When a (110) slab of TiSnS$_2$Se$_2$ [Imm2, #44] (5.1 Å film) is calculated with optB88-vdW (remark: doubtful), the work function is 5.15 eV.